Compound & Symmetry & Case & Method & Remark & Result \\
\hline
RhRuTiB & F-43m & - & PBEsol & - & bulk modulus 272 GPa \\
SnPb₇S₆Se₂ & C2/m & -0.5% equibiaxial strain in (100) & PET-OMAD-S (machine-learned potential) & - & energy difference ΔE with respect to the unstrained lattice 0.245 meV per atom; mean in-plane normal stress in the tension-positive convention -0.284 GPa \\
Ti₂HfS₆ & P-31m & - & LAK & doubtful: it includes the strain energy of another functional's geometry & formation energy per atom -1.61 eV atom⁻¹ \\
FeMo₄W₅ & P4/mmm & - & PBEsol & - & electronic density of states near the Fermi level (within about 0.2 eV) 0.603 states/eV per atom; spin polarization near E_F 0.06 %; maximum local spin moment 1.915 μ_B \\
Ni₆MnZr & P4/mmm & - & r²SCAN & - & net magnetization 0.68 μB/atom \\
Ga₂In₃As₃Sb₂ & Imm2 & uniaxial [010] strain of +3% & HSEsol & - & calculated band gap E_g 0.00 eV \\
potassium oxopentachloromolybdate(V) & I4mm & - & SevenNet-l3i5+D3(BJ) (machine-learned potential) & without LO-TO splitting & highest Γ-point phonon frequency 941 cm⁻¹ \\
La2Pd6In & P-3m1 & - & PBEsol+DMFT & - & highest long-lived on-site d-electron moment in the paramagnetic (PM) phase 0.000 μ_B; largest instantaneous d-shell magnetic moment 0.692 μ_B; quasiparticle mass renormalization 1.012 \\
SnMnLi₂Se₄ & I-4 & +3% equibiaxial strain in (110), other strain components zero & HSE06 & - & maximum local spin moment 4.489 μ_B \\
TaTiS₂Te₂ & P3m1 & - & rev-vdW-DF2 & - & calculated band gap E_g 0.00 eV \\
CrSrS₂ & P4/nmm & - & LDA & - & formation energy per atom -1.28 eV atom⁻¹ \\
ordered Li₃As₀.₅P₀.₅ & P-6m2 & - & BEEF-vdW & - & bulk modulus 41 GPa \\
ZnCu₂Sr₂O₂S₂ & I4/mmm & - & MACE-MPA-0 (machine-learned potential) & - & volume 16.4 Å³/atom \\
SnCoCuSe₄ & Imma & - & BEEF-vdW & - & formation energy per atom -0.27 eV atom⁻¹ \\
Rh8Ge & I4/mmm & -1.5% biaxial strain in the (110) plane & r²SCAN & - & calculated band gap E_g 0.00 eV \\
SnGe₃Si₁₀ & R3m & - & BLYP & - & electronic density of states near the Fermi level (within about 0.4 eV) 0.082 states/eV per atom \\
PtC2O4 & P21/c & - & r²SCAN+rVV10 & - & a 4.800 Å; lattice constant c 6.136 Å; density 5.518 g/cm³; mean nearest-neighbour distance 1.376 Å; angle between the a and c axes of the conventional cell 123.9 degrees \\
ReRu2Sb & I4/mmm & - & LDA & - & electronic density of states near the Fermi level (within about 0.2 eV) 1.103 states/eV per atom; average Fermi velocity 2.928 10⁵ m/s \\
Al₃Co₅ & Cmmm & - & LDA & doubtful: it includes the strain energy of another functional's geometry & formation energy per atom -0.40 eV atom⁻¹ \\
CoTiSi & Pnma & uniaxial [100] strain of +2% & r²SCAN & - & reflectance at 589 nm 55.26 %; real part of the complex refractive index at 589 nm 3.732; real part of the complex refractive index at 193 nm 1.716; optical constant k at λ = 193 nm 1.872 \\
Mn₃Pt₃Hf₂ & Pmmm & - & r²SCAN & - & electronic density of states near the Fermi level (within about 0.2 eV) 0.366 states/eV per atom; spin polarization near E_F -73.07 %; maximum local spin moment 3.452 μ_B \\
Ga₄InAu₂ & C2/m & - & PBEsol & - & mean bond length between the Au site and its 10 nearest neighbours 2.899 Å \\
C₇H₆P₂ & P2₁ & - & GLLB-SC & doubtful & orientationally averaged effective hole mass (harmonic average) 3.992 mₑ \\
Cu₆Pd₂AuPt₃ & I4mm & -1.5% equibiaxial strain in (100) & PBEsol & - & volume 13.2 Å³/atom \\